DFT results

- clean TiN (100) facet, Si2Cl6 adsorbed on a full inhibitor layer of aniline (bound by aniline → C6H6N* + ½ H2; 4.5 per nm²), less one molecule per cell,, 1.78 nm² of surface per supercell: transition-state theory on optB88-vdW//r²SCAN+rVV10 (remark: not checked against measurements; it binds more strongly between the inhibitors; rates may be too high at low temperature; with estimated vibrations) log10 of the rate constant of molecular desorption in s⁻¹ (250 °C) 11.2, log10 of the rate constant of molecular desorption in s⁻¹ (400 °C) 12.5
- bare (110) face of tungsten, reaction ZrCl4 → ZrCl3* + Cl* at a full inhibitor layer of butanethiol (bound by BuSH → C4H9S* + ½ H2; 6.1 per nm²), 1.48 nm² surface unit cell, gas-phase pressure of 10 Pa: transition-state theory on r²SCAN+rVV10 (remark: not checked against measurements; from a constrained structure, not a true saddle; the top may be a constrained point on the way into the layer; with estimated vibrations) Arrhenius activation energy of the reaction from the adsorbed state (250 °C) 3.59 eV, log10 of the prefactor of the reaction from the adsorbed state in s⁻¹ (250 °C) 12.1, log10 of the rate constant of the reaction from the adsorbed state in s⁻¹ (250 °C) -22.4, log10 of the reaction probability per collision (250 °C) -36.1
- AlN(0001), with NH2 on three in four of the top Al atoms and NH3 on the rest, carrying the product of N-H* + Ru(EtCp)(dmpd) → N-Ru(EtCp)* + Hdmpd, reaction Ru(EtCp)* + H2 → RuH* + EtCpH, 1.00 nm² of surface per supercell: HSE06-D3(BJ)//r²SCAN+rVV10 (remark: not checked against measurements; a structure isn't fully relaxed; the polar slab has an unscreened field; the precursor's own reaction is doubtful) reaction energy (from the separated reactants to the separated products) 2.81 eV, desorption energy of the gaseous product 1.93 eV
- bare (111) face of copper, reaction HfCl4 → HfCl3* + Cl* at a full inhibitor layer of octylphosphonic acid (bound by OctPO3H2 → PC8H18O3* + ½ H2; 5.4 per nm²), less one molecule per cell,, 1.48 nm² of surface per supercell: optB88-vdW//r²SCAN+rVV10 (remark: not checked against measurements; from a constrained structure, not a true saddle; the inhibitors move aside, over an unknown barrier; the reference layer relaxed to a lower form; the top may be a constrained point on the way into the layer) transition-state energy (relative to the separated reactants) 1.23 eV, shift of the transition-state energy by the inhibitor (inhibited less uninhibited surface, each at its best site) 1.94 eV